First-principles data

Formula, Space group, Case, Functional, Remark, Result
KCuPO₄, #64, -, DFT (r2SCAN), -, magnetic moment 0.00 μB per atom
SrYAl₃O₇, #35, free holes, HSE06 + spin-orbit coupling, "The holes are so heavy that they may hop rather than move in bands, which the calculation assumes", Seebeck coefficient at 300 K (doping 1e+18 per cm³) 705 μV/K; Seebeck coefficient at 300 K (doping 1e+19 per cm³) 506 μV/K; Seebeck coefficient at 300 K (doping 1e+20 per cm³) 308 μV/K; Seebeck coefficient at 300 K (doping 1e+21 per cm³) 114 μV/K
Ag₂HgGeS₄, #121, -, DFT (r2SCAN), -, compliances at 0 K (S11 + S12) 19.1 1/TPa; compliances at 0 K (S13) -13.3 1/TPa; compliances at 0 K (S33) 31.9 1/TPa
Nb₂NiRuSn₂, #122, at 600 K, DFT (r2SCAN), -, cubic forces at classical thermal displacements percent of harmonic 17; four phonon percent of heat carrying phonons scattering 5; tunnelling percent of conductivity 6
MgWO₄, #60, -, DFT (r2SCAN), -, mean phonon frequency (Mg) 297 cm-1; mean phonon frequency (W) 201 cm-1; mean phonon frequency (O) 482 cm-1
CrS₂, #160, -, r²SCAN+rVV10, -, rms displacement along one axis at 0 K (Cr) 0.039 Å; rms displacement along one axis at 0 K (S) 0.047 Å
hexagonal Al₄SiC₄, -, -, DFT (r2SCAN), signs depend on the cell's orientation, second-harmonic coefficient (d33) -10.0 pm/V; second-harmonic coefficient (d31) -0.35 pm/V
CuAu-ordered GaAlN₂, #115, at 300 K, DFT (r2SCAN), -, cubic forces at classical thermal displacements percent of harmonic 13; four phonon percent of heat carrying phonons scattering 2; tunnelling percent of conductivity 0.00
Au₂In₂Se₃S, #5, -, hybrid DFT (HSE06), -, electronic permittivity 7.40; refractive index 2.72; birefringence 0.086; reflectance below the gap 0.214; electronic polarisability 33.7 Å³ per formula unit
RbCuCl₃, #15, -, hybrid DFT (HSE06), -, electronic permittivity 3.11; refractive index 1.76; birefringence 0.128; reflectance below the gap 0.076; electronic polarisability 12.2 Å³ per formula unit
LaPtAlO₆, #149, at 600 K, DFT (r2SCAN), -, lattice thermal conductivity within one 100 nm grain (a) 1.9 W/(m K); lattice thermal conductivity within one 100 nm grain (b) 1.9 W/(m K); lattice thermal conductivity within one 100 nm grain (c) 1.7 W/(m K)
K₃LuV₂O₈, #164, -, DFT (r2SCAN), -, energy above hull 0.0 meV/atom; cohesive energy 5.58 eV/atom; density 3.89 g/cm³
Ca₂TeSe, #166, -, hybrid DFT (HSE06), -, electronic permittivity 5.46; refractive index 2.34; birefringence 0.010; reflectance below the gap 0.160; electronic polarisability 16.4 Å³ per formula unit
SrCaSn₂Te₄, #10, -, r²SCAN + spin-orbit coupling, -, "undoped conductivity over relaxation time (best conducting, 600 K) 3.7e-05 ×10¹⁸ per Ω m s; undoped conductivity over relaxation time (best conducting, 900 K) 0.0034 ×10¹⁸ per Ω m s; undoped conductivity over relaxation time (second, 600 K) 3.4e-05 ×10¹⁸ per Ω m s; undoped conductivity over relaxation time (second, 900 K) 0.0031 ×10¹⁸ per Ω m s; undoped conductivity over relaxation time (third, 600 K) 1.3e-05 ×10¹⁸ per Ω m s; undoped conductivity over relaxation time (third, 900 K) 0.0013 ×10¹⁸ per Ω m s"
Cs₃RbK₂Bi₂, #156, at 300 K, r²SCAN+rVV10, -, frequency below which heat is carried (50%) 19 cm-1; frequency below which heat is carried (90%) 45 cm-1
TiGa₂, #141, -, DFT (r2SCAN), -, resistivity rise at 300 K 0.38 % per K; resistivity at 77 K 2.5 μΩ cm; resistivity of 8nm wire along best of three axes at 300 K 37 μΩ cm; current weighted mean free path at 300 K 10 nm; Drude lifetime at 300 K 19 fs; electronic thermal conductivity by Wiedemann Franz at 300 K 35 W/(m K)